{"compound": "Pb2InSe2Br", "space_group": "Imm2", "method": "r2SCAN", "volume per atom [A^3/atom]": 31}